Fr3HCl2 (space group P-3m1) | r²SCAN | lattice constant a 4.912 Å | lattice constant c 12.13 Å | density 4.854 g/cm³ | mean distance to the nearest neighbour 3.451 Å | mean distance from Cl to its 6 nearest neighbours 3.556 Å
BaTcN3 (space group Cmcm) | PBEsol+DMFT | largest lasting moment of a d shell in the paramagnet 0.135 μB | largest instantaneous moment of a d shell 1.711 μB | mass enhancement of the quasiparticles 1.105
CdGaSbSe (space group R3m, #160), (0001) biaxial strain, ε = -3% | r²SCAN | volume 27.7 Å³ per atom
C2HfZr (space group Pmmn, #59) | HSE | density of states within about 0.2 eV of the Fermi level 0.086 states/eV per atom